pristine Pt(111), surface Pt atom (bonded to H and 9 Pt; level with the adsorbate-free surface's top heavy atom; one of 2 alike) beside reacted SiH(NMe2)3 (split into C6H18N3Si (on Pt) and H (on Pt)), areal coverage of 0.94 per square nanometer; PBEsol ΔSCF on r²SCAN+rVV10 geometries (remark: its lab check passed, but had no case like this; other products may be lower); core-level Pt 4f7/2 binding energy (from the Fermi level, calibrated to one measured line) 70.87 eV; core-level Pt 4f7/2 binding-energy shift (relative to the substrate's own line) -0.19 eV